First-principles data

With PBEsol on HSE06 geometries, we obtain for Ca_Al-S_N in AlN (charge +1, spin 1/2, about Cs symmetry, nucleus: Al with 4 N at 1.86 to 1.90 Å, 1.9 Å from the atom with the most spin, mean of 2 alike) (remark: the sign means little, as η is near 1) a quadrupole coupling eQVzz/h of ²⁷Al of 4.42 MHz.
With HSE06, we obtain for Ga_Al-Vac_Al in θ-Al2O3 (charge -2, spin 1/2, on the Al site with 4 O at a mean 1.77 Å and the Al site with 4 O at a mean 1.77 Å, about C1 symmetry, nucleus: Al with 6 O at 1.85 to 2.02 Å, 1.9 Å from the atom with the most spin) a quadrupole coupling eQVzz/h of ²⁷Al of 3.21 MHz, a field-gradient asymmetry η of 0.28, a net spin on the atom (in its Voronoi cell) of -0.005 electrons, a net s spin on the atom (in its PAW sphere) of -0.003 electrons, a net p spin on the atom (in its PAW sphere) of -0.005 electrons and a net d spin on the atom (in its PAW sphere) of -0.001 electrons.